Crystal & Space group & System & Theory & Remark & Result \\
\hline
AlSb & F-43m & I on Sb's site & r²SCAN+rVV10 with HSE06 band edges & - & zero phonon line (hole capture at charge 0) 1.19 eV; relaxation energy (hole capture at charge 0) 0.23 eV; emission width at 300 K (hole capture at charge 0) 0.27 eV \\
rhombohedral yttrium oxyfluoride & R$\bar{3}$m, no. 166 & arsenic substituting for oxygen (As$_{\mathrm{O}}$) & DD-RSH-CAM & a charge may not be stable; this method missed its lab check on levels & zero phonon line (hole capture at charge -1) 4.55 eV; relaxation energy (hole capture at charge -1) 0.98 eV; mean phonon energy (hole capture at charge -1) 53 meV; lower bound on the Huang Rhys factor (hole capture at charge -1) 18.5; classical barrier to nonradiative capture (hole capture at charge -1) 3.25 eV; emission peak if radiative (hole capture at charge -1) 3.57 eV \\
beta-yttrium fluoride & - & interstitial phosphorus (P$_{\mathrm{i}}$) & r²SCAN with HSE06 band edges & a lower state may be missing; an unsure finite-size correction & zero phonon line (hole capture at charge +2) 5.15 eV; relaxation energy (hole capture at charge +2) 3.45 eV; mean phonon energy (hole capture at charge +2) 31 meV; lower bound on the Huang Rhys factor (hole capture at charge +2) 109.9; classical barrier to nonradiative capture (hole capture at charge +2) 0.21 eV; emission width at 300 K (hole capture at charge +2) 1.05 eV \\
cubic ordered Mg$_{0.125}$Zn$_{0.875}$Se & F$\bar{4}$3m, no. 216 & tin substituting for selenium (Sn$_{\mathrm{Se}}$), site 16e of an ordered alloy, 4 Zn neighbours, ⟨d⟩ = 2.47 Å & r²SCAN with HSE06 band edges & may be too deep & zero phonon line (electron capture at charge +1) 1.31 eV; relaxation energy (electron capture at charge +1) 0.46 eV; mean phonon energy (electron capture at charge +1) 21 meV; lower bound on the Huang Rhys factor (electron capture at charge +1) 21.9; classical barrier to nonradiative capture (electron capture at charge +1) 0.39 eV; emission width at 300 K (electron capture at charge +1) 0.37 eV \\
ZrSiO4 & I41/amd & interstitial Ta & r²SCAN with HSE06 band edges & a lower state may be missing; an unsure finite-size correction & zero phonon line (electron capture at charge +4) 3.62 eV; relaxation energy (electron capture at charge +4) 0.84 eV; mean phonon energy (electron capture at charge +4) 84 meV; lower bound on the Huang Rhys factor (electron capture at charge +4) 10.0; classical barrier to nonradiative capture (electron capture at charge +4) 2.32 eV; emission width at 300 K (electron capture at charge +4) 0.65 eV \\
MgZn3Se4 & P-43m & N on Se's site, an ordered alloy & DD-RSH-CAM & a lower state may be missing; this method missed its lab check on levels & zero phonon line (electron capture at charge 0) 2.73 eV; relaxation energy (electron capture at charge 0) 2.11 eV; mean phonon energy (electron capture at charge 0) 15 meV; lower bound on the Huang Rhys factor (electron capture at charge 0) 136.4; classical barrier to nonradiative capture (electron capture at charge 0) 0.05 eV \\
cubic ordered In$_{0.25}$Al$_{0.75}$P & P$\bar{4}$3m, no. 215 & iridium substituting for aluminum (Ir$_{\mathrm{Al}}$), alloy with ordered site occupancies & r²SCAN with HSE06 band edges & - & zero phonon line (electron capture at charge +1) 1.45 eV; relaxation energy (electron capture at charge +1) 0.16 eV; mean phonon energy (electron capture at charge +1) 36 meV; lower bound on the Huang Rhys factor (electron capture at charge +1) 4.3; classical barrier to nonradiative capture (electron capture at charge +1) 2.69 eV; emission width at 300 K (electron capture at charge +1) 0.23 eV \\
Mg3CdTe4 & P-43m & Sb on Te's site, an ordered alloy & r²SCAN+rVV10 with HSE06 band edges & this method missed its lab check on levels & zero phonon line (electron capture at charge 0) 1.76 eV; relaxation energy (electron capture at charge 0) 0.37 eV; mean phonon energy (electron capture at charge 0) 24 meV; lower bound on the Huang Rhys factor (electron capture at charge 0) 15.8; classical barrier to nonradiative capture (electron capture at charge 0) 1.29 eV; emission width at 300 K (electron capture at charge 0) 0.34 eV \\
tetragonal ordered In$_{0.5}$Al$_{0.5}$P & P$\bar{4}$m2, no. 115 & tungsten substituting for aluminum (W$_{\mathrm{Al}}$) & DD-RSH-CAM & - & zero phonon line (hole capture at charge 0) 1.38 eV; relaxation energy (hole capture at charge 0) 0.11 eV; emission peak if radiative (hole capture at charge 0) 1.26 eV; emission width at 300 K (hole capture at charge 0) 0.18 eV \\
rutile germanium dioxide & P4$_2$/mnm, no. 136 & vanadium substituting for germanium & HSE06 & this method missed its lab check on levels & zero phonon line (hole capture at charge -1) 2.69 eV; relaxation energy (hole capture at charge -1) 0.87 eV; mean phonon energy (hole capture at charge -1) 90 meV; lower bound on the Huang Rhys factor (hole capture at charge -1) 9.6; classical barrier to nonradiative capture (hole capture at charge -1) 0.95 eV; emission peak if radiative (hole capture at charge -1) 1.82 eV \\
rhombohedral Bi2Se3 & R-3m & vanadium (V, which isn't a vacancy) on Bi's site & DD-RSH-CAM & this method missed its lab check on levels & zero phonon line (electron capture at charge 0) 0.46 eV; relaxation energy (electron capture at charge 0) 0.32 eV; mean phonon energy (electron capture at charge 0) 18 meV; lower bound on the Huang Rhys factor (electron capture at charge 0) 18.1; classical barrier to nonradiative capture (electron capture at charge 0) 0.02 eV \\
Ge4Se3S & P-1 & H on Se's site, an ordered alloy, on the 2i site with 3 Ge neighbours at a mean 2.57 Å & r²SCAN+rVV10 with HSE06 band edges & this method missed its lab check on levels & zero phonon line (hole capture at charge 0) 0.75 eV \\
orthorhombic silicon carbodiimide nitride & Aea2, no. 41 & molybdenum substituting for carbon (Mo$_{\mathrm{C}}$) & r²SCAN with HSE06 band edges & - & zero phonon line (hole capture at charge -1) 2.99 eV; relaxation energy (hole capture at charge -1) 1.23 eV; mean phonon energy (hole capture at charge -1) 83 meV; classical barrier to nonradiative capture (hole capture at charge -1) 0.63 eV; emission width at 300 K (hole capture at charge -1) 0.79 eV \\
luzonite Ga$_{0.75}$Al$_{0.25}$As & - & iron substituting for aluminum (Fe$_{\mathrm{Al}}$), alloy with ordered site occupancies & HSE06 & this method missed its lab check on levels & zero phonon line (electron capture at charge 0) 1.19 eV; relaxation energy (electron capture at charge 0) 0.09 eV; emission peak if radiative (electron capture at charge 0) 1.09 eV; emission width at 300 K (electron capture at charge 0) 0.16 eV \\
3R-molybdenum disulfide & R3m, no. 160 & cerium substituting for molybdenum (Ce$_{\mathrm{Mo}}$) & DD-RSH-CAM & not checked against measurements & zero phonon line (electron capture at charge -1) 1.00 eV; relaxation energy (electron capture at charge -1) 0.03 eV; emission peak if radiative (electron capture at charge -1) 0.97 eV; emission width at 300 K (electron capture at charge -1) 0.09 eV \\
tetragonal ordered Ga$_{0.5}$Al$_{0.5}$Sb & P$\bar{4}$m2, no. 115 & chromium substituting for gallium (Cr$_{\mathrm{Ga}}$), alloy with ordered site occupancies & HSE06 & this method missed its lab check on levels & zero phonon line (electron capture at charge 0) 0.73 eV; relaxation energy (electron capture at charge 0) 0.15 eV; mean phonon energy (electron capture at charge 0) 20 meV; lower bound on the Huang Rhys factor (electron capture at charge 0) 7.9; classical barrier to nonradiative capture (electron capture at charge 0) 0.54 eV; emission peak if radiative (electron capture at charge 0) 0.58 eV \\